Calculations on intermetallic U2V [No. 191] with PBE yield a density of 16.73 g/cm³, an energy above competing phases of -57 meV/atom, a cohesive energy of 6.04 eV/atom and a states at Fermi level of 1.27 per eV per atom.
With r2SCAN, we obtain for intermetallic Pt2In3 [No. 164] a density of 12.13 g/cm³, an energy above competing phases of 14 meV/atom, a cohesive energy of 4.31 eV/atom and a states at Fermi level of 0.21 per eV per atom.
Experimentally, ZnF2 (P42/mnm) has a density of 4.84 g/cm³ (tetragonal) and a cohesive energy of 244.8 kcal/mol (experimental atomization energy per formula unit). With r2SCAN, we obtain for rutile ZnF2 [No. 136] a density of 4.96 g/cm³ and a cohesive energy of 3.67 eV/atom.
With r2SCAN, we obtain for MnCoAs [Pnma] a density of 7.85 g/cm³ and a cohesive energy of 3.89 eV/atom.
When InCl (P213) is measured, the cohesive energy is 2.95 eV per atom. When InCl (phase not stated) is measured, the density is 4.19 g/cm³ (cubic). Calculations on β-InCl [No. 63] with PBE yield a density of 3.67 g/cm³, an energy above competing phases of 27 meV/atom and a cohesive energy of 2.71 eV/atom.
With r2SCAN, we obtain for UB [Cmcm] a density of 15.68 g/cm³, a cohesive energy of 6.22 eV/atom and a states at Fermi level of 0.841 per eV per atom.
Calculations on sodium thallium silver sulfide (Na2TlAg3S3) [No. 11] with r2SCAN+rVV10 yield a density of 5.69 g/cm³, an energy above competing phases of 46 meV/atom and a cohesive energy of 3.13 eV/atom.
With r2SCAN, we obtain for SrNi2 [P63/mmc] a density of 6.65 g/cm³, an energy above competing phases of 156 meV/atom, a cohesive energy of 3.58 eV/atom and a states at Fermi level of 0.73 per eV per atom.
In the lab, VO2 (monoclinic, P21/c) shows a cohesive energy of 5.9241 eV per atom (0 K). In the lab, VO2 (monoclinic, P21/c) shows a density of 4.65 g/cm³ (X-ray density). With r2SCAN, we obtain for VO2 [C2/m] a density of 3.84 g/cm³, an energy above competing phases of 93 meV/atom and a cohesive energy of 6.00 eV/atom.
With r2SCAN+rVV10, we obtain for lanthanum bismuth telluride (LaBiTe3) [No. 166] a density of 6.50 g/cm³, an energy above competing phases of 95 meV/atom and a cohesive energy of 3.84 eV/atom.
Calculations on KSb5O12 [No. 8] with r2SCAN yield a density of 5.10 g/cm³, an energy above competing phases of 113 meV/atom and a cohesive energy of 4.11 eV/atom.
With r2SCAN+U, we obtain for KMnO2 [C2/m] a density of 3.99 g/cm³ and an energy above competing phases of 25 meV/atom.
Calculations on Mg2RhSe4 [Imma] with r2SCAN yield a density of 4.95 g/cm³, an energy above competing phases of 177 meV/atom, a cohesive energy of 3.60 eV/atom and a states at Fermi level of 0.23 per eV per atom.
With r2SCAN, we obtain for niobium copper arsenide (Nb3Cu2As4) [No. 160] a density of 7.74 g/cm³, a cohesive energy of 4.73 eV/atom and a states at Fermi level of 0.327 per eV per atom.
Calculations on orthorhombic Sr2Si [Pnma] with r2SCAN yield a density of 3.37 g/cm³, an energy above competing phases of -35 meV/atom and a cohesive energy of 3.22 eV/atom.
With r2SCAN, we obtain for potassium rhodium phosphide (KRhP) [No. 129] a density of 3.52 g/cm³, an energy above competing phases of -18 meV/atom, a cohesive energy of 3.95 eV/atom and a states at Fermi level of 0.52 per eV per atom.
With r2SCAN+U, we obtain for rubidium chromium fluoride (RbCrF3) [No. 15] a density of 4.23 g/cm³.
With r2SCAN, we obtain for Ni3SiC [Pm-3m] a density of 6.94 g/cm³, an energy above competing phases of 456 meV/atom, a cohesive energy of 5.14 eV/atom and a states at Fermi level of 0.42 per eV per atom.
With HSEsol, we obtain for Hg3Te2S [No. 44] a density of 7.99 g/cm³ and an energy above competing phases of 19 meV/atom.
Calculations on sodium copper gold bromide (Na2CuAuBr6) [No. 1] with r2SCAN+rVV10 yield a density of 4.78 g/cm³, an energy above competing phases of 49 meV/atom and a cohesive energy of 2.75 eV/atom.
Calculations on Tl2GdInTe4 [I-42m] with r2SCAN+rVV10 yield a density of 7.46 g/cm³, an energy above competing phases of 95 meV/atom and a cohesive energy of 3.46 eV/atom.
With PBE, we obtain for half-Heusler HoNiBi a density of 10.64 g/cm³ and an energy above competing phases of -81 meV/atom.
Calculations on 3C-GeC with r2SCAN yield a density of 5.90 g/cm³ and a cohesive energy of 5.38 eV/atom.
Calculations on lithium nickel manganese oxide (Li2NiMn3O8) [No. 166] with r2SCAN yield a density of 4.49 g/cm³, an energy above competing phases of 17 meV/atom and a cohesive energy of 4.91 eV/atom.
Calculations on MgV2O5 [Cmcm] with r2SCAN+U+rVV10 yield a density of 3.42 g/cm³ and an energy above competing phases of 41 meV/atom.
Experimentally, AgI (phase not stated) has a cohesive energy of 109 kcal/mol, or 2.36 eV per atom. Experimentally, AgI (β, wurtzite, P63mc) has a density of 5.67 g/cm³. With r2SCAN, we obtain for silver iodide (AgI) [No. 225] a density of 6.78 g/cm³, an energy above competing phases of 40 meV/atom and a cohesive energy of 2.33 eV/atom.
With r2SCAN+rVV10, we obtain for thallium copper tin selenide (Tl2Cu2SnSe4) [No. 42] a density of 7.39 g/cm³, an energy above competing phases of 22 meV/atom and a cohesive energy of 3.40 eV/atom.
As measured, FeO (wüstite, rock-salt, Fm-3m) has a density of 5.5 g/cm³. With r2SCANh, we obtain for iron oxide (FeO) [No. 12] a density of 5.21 g/cm³.
With r2SCAN+U, we obtain for manganese scandium aluminum oxide (MnScAlO4) [No. 160] a density of 4.06 g/cm³ and an energy above competing phases of 45 meV/atom.
With r2SCAN+rVV10, we obtain for ytterbium manganese antimonide (YbMn2Sb2) [No. 164] a density of 6.97 g/cm³, an energy above competing phases of -41 meV/atom, a cohesive energy of 3.57 eV/atom and a states at Fermi level of 0.15 per eV per atom.
With PBE+U, we obtain for rubidium manganese oxide (Rb2MnO3) [No. 15] a density of 4.12 g/cm³.
Calculations on GdCoSi2 [Cmcm] with PBE yield a density of 6.83 g/cm³, an energy above competing phases of -7 meV/atom, a cohesive energy of 5.23 eV/atom and a states at Fermi level of 0.53 per eV per atom.